{"compound": "GaRhF6", "space_group": "#14", "method": "DFT (r2SCAN)", "calculated least direct gap [eV]": 1.45}
{"compound": "LiCa3OsO6", "space_group": "R-3c", "method": "hybrid DFT (HSE06)", "calculated least direct gap [eV]": 2.71}
{"compound": "AgCuI2", "space_group": "#122", "method": "hybrid DFT (HSE06)", "calculated least direct gap [eV]": 2.43}
{"compound": "Eu(SH)Br", "space_group": "#186", "method": "hybrid DFT (HSE06)", "calculated least direct gap [eV]": 2.89}
{"compound": "CaBi2SiO6", "space_group": "#9", "method": "DFT (r2SCAN)", "calculated least direct gap [eV]": 3.65}
{"compound": "NaGaH4", "space_group": "Cmcm", "method": "hybrid DFT (HSE06)", "calculated least direct gap [eV]": 6.22}
{"compound": "Cr(BF4)F2", "space_group": "#160", "method": "r²SCAN+U", "calculated least direct gap [eV]": 1.90}
{"compound": "RaOs2O6", "space_group": "#162", "method": "hybrid DFT (HSE06)", "calculated least direct gap [eV]": 2.31}
{"compound": "YCu3O3", "space_group": "#13", "method": "hybrid DFT (HSE06)", "calculated least direct gap [eV]": 1.67, "density [g/cm³]": 5.53}
{"compound": "Zn3GeO5", "space_group": "#29", "method": "DFT (r2SCAN)", "calculated least direct gap [eV]": 2.06}
{"compound": "elpasolite Rb2NaAlF6", "method": "hybrid DFT (HSE06)", "calculated least direct gap [eV]": 9.46}
{"compound": "chalcopyrite copper gallium sulfide", "space_group": "#122", "experiment": "band gap = 2.43 eV", "method": "hybrid DFT (HSE06)", "calculated least direct gap [eV]": 2.15, "calculated band gap with spin-orbit coupling [eV]": 2.14}
{"compound": "calcite-type aluminum orthoborate", "space_group": "#167", "method": "DFT (r2SCAN)", "calculated least direct gap [eV]": 6.95}
{"compound": "K3LiGe2Si2", "space_group": "Pnma", "method": "hybrid DFT (HSE06)", "calculated least direct gap [eV]": 1.78, "calculated band gap with spin-orbit coupling [eV]": 1.78}
{"compound": "chromium antimonate", "space_group": "#18", "method": "r²SCAN+U", "calculated least direct gap [eV]": 2.19}
{"compound": "CaCl2F8", "space_group": "C2/c", "method": "hybrid DFT (HSE06)", "calculated least direct gap [eV]": 5.76}